With r2SCAN meta-GGA, we obtain for orthorhombic Al5Cu4Ca2 in Fmmm, #69 a 450 nm reflectance of 58 %, a 550 nm reflectance of 57 %, a 633 nm reflectance of 60 % and a 650 nm reflectance of 61 %.